Computed values

1. Zr2CdIn3 in Cmmm: r²SCAN ΔEf -0.4 eV atom⁻¹